First-principles data

Na2AcYTeS3 [Pm] by HSE06 (remark: doubtful: it includes the strain energy of another functional's geometry) → E$_{f}$ -1.9 eV per atom
Pt$_{3}$Pd [#139], +3% biaxial strain in the (001) plane by r2SCAN → electronic DOS in a window of about ±0.2 eV centered on the Fermi energy 1.597 states/eV per atom, average Fermi velocity 3.028 10⁵ m/s, average in-plane stress (tensile positive) 3.796 GPa
half-Heusler TiIrSb [#216] by PBEsol → bulk modulus K 173 GPa
Ti$_{3}$Ru [#71] by HSEsol → electronic DOS in a window of about ±0.2 eV centered on the Fermi energy 0.728 states/eV per atom, average Fermi velocity 3.288 10⁵ m/s
MgCdHg2Te4 [P-42m] by PBEsol → C33 50.14 GPa, C44 18.52 GPa, VRH Poisson's ratio 0.351, polycrystalline P-wave velocity 3.011 km/s, S-wave velocity of the polycrystalline material 1.444 km/s, θ$_{D}$ from elastic constants 149.0 K
YVO4 [Cmcm] by rSCAN (remark: doubtful: it includes the strain energy of another functional's geometry) → relative energy E$_{rel}$ (reference: I41/amd structure) 97.61 meV/atom
Y2LuAlO6 [R-3] by r2SCAN → cell length a 5.603 angstrom, c-axis lattice parameter 13.33 angstrom, density 6.538 g/cm³, avg. NN distance r$_{NN}$ 2.011 angstrom, shortest Lu–neighbor distance in the first coordination shell 2.187 angstrom, distance from lutetium to the furthest atom in its first coordination sphere 2.187 angstrom
Ru$_{2}$CoAl$_{3}$ [#123] by HSE06 → bulk modulus K 214 GPa
CaLaPdCu [#216] by PBEsol → E$_{f}$ -0.4 eV per atom
NaTaN$_{2}$ [#122] by PET-MAD-S 1.6+D3(BJ) (machine-learned potential) → G$_{VRH}$ 34.15 GPa, Hill-averaged Young's modulus 87.24 GPa, C11 116.8 GPa, C12 34.80 GPa, C13 52.69 GPa, C33 78.02 GPa
Cd$_{3}$Pt$_{4}$Ga [#139] by r2SCAN → min. optical phonon freq. at Γ (imag. as negative) 60.17 cm^-1
Bi$_{2}$O$_{2}$S [#58], +1% uniaxial strain along [001], other dimensions held by r2SCAN → min. optical phonon freq. at Γ (imag. as negative) 13.45 cm^-1
RbIn2TlSe4 [P-6m2] by PBEsol → calculated min. direct gap 0.950 eV
B$_{2}$NP [#156] by MN12-L (remark: doubtful: the gap is so narrow that the bands may be inverted) → direction-averaged hole mass m$_{h}$ (harmonic mean) 0.292 m₀
Sr$_{2}$Cu$_{3}$AgTe$_{4}$ [#21] by HSE06 → density 6.381 g/cm³, avg. NN distance r$_{NN}$ 2.856 angstrom, cell length a 5.975 angstrom, lattice parameter b 14.41 angstrom, c-axis lattice parameter 5.950 angstrom, mean bond length at the Ag site for 8-fold coordination 2.894 angstrom
Y$_{3}$CuSnS$_{7}$ [#173], +2% biaxial strain in the (0001) plane by r2SCAN+D3(BJ)-ATM → one-third of the trace of the high-frequency dielectric tensor 7.026, static refractive index n(0) averaged over directions 2.651, Δn (n$_{e}$ − n$_{o}$) -0.015
Ba$_{2}$Rh$_{2}$Zn [#71] by PBEsol (remark: without LO-TO splitting) → highest-frequency Γ mode without LO–TO splitting 218 cm^-1
MnFe$_{3}$ [#221] by PBEsol (remark: doubtful) → min. optical phonon freq. at Γ (imag. as negative) 155.8 cm^-1
Mg$_{3}$Pd$_{2}$Cu [#123] by rSCAN → cell volume per atom 15 Å³ per atom
kesterite Li$_{2}$CuPS$_{4}$ by PBEsol (remark: doubtful: two programs disagree under PBEsol) → VRH Poisson's ratio 0.323, S-wave velocity of the polycrystalline material 2.687 km/s, θ$_{D}$ from elastic constants 340.4 K
HfSn$_{2}$S$_{2}$Se$_{4}$ [#156] by r2SCAN+rVV10 → E$_{f}$ -0.9 eV per atom
CsIn$_{3}$Br$_{4}$ [#65] by LDA (remark: doubtful: it includes the strain energy of another functional's geometry) → E$_{f}$ -1.0 eV per atom
KAg$_{2}$PO$_{3}$S [#8] by PBEsol → E$_{f}$ -1.3 eV per atom
NaSrIrH6 [P3m1] by PET-MAD-S 1.6 (machine-learned potential) (remark: without LO-TO splitting) → highest-frequency Γ mode without LO–TO splitting 2044 cm^-1
CsYS2 [R-3m], on the lattice of CsLaS2 by HSE06 → calculated min. direct gap 3.714 eV
Au$_{2}$HPS$_{4}$ [#1] by r2SCAN → one-third of the trace of the high-frequency dielectric tensor 4.831, static refractive index n(0) averaged over directions 2.198
Nb$_{3}$Rh [#223], -0.75% biaxial strain in the (001) plane by r2SCAN (remark: without LO-TO splitting) → highest-frequency Γ mode without LO–TO splitting 303 cm^-1
Pd$_{9}$Mg$_{2}$Cd [#164] by SevenNet-0 (machine-learned potential) → cell volume per atom 16 Å³ per atom
Be4Te3Se [Amm2] by GFN1-xTB (tight binding) → min. optical phonon freq. at Γ (imag. as negative) 41.14 cm^-1
ordered Ge$_{0.4375}$Si$_{0.5625}$ [#156] by PBEsol → E$_{f}$ 0.0 eV per atom
EuMn$_{2}$Sb$_{2}$ [#156] by PBEsol → avg. NN distance r$_{NN}$ 2.710 angstrom, cell length a 4.382 angstrom
CsTlCuAgBr$_{3}$Cl [#1] by HSE06 → calculated band-gap energy 4.1 eV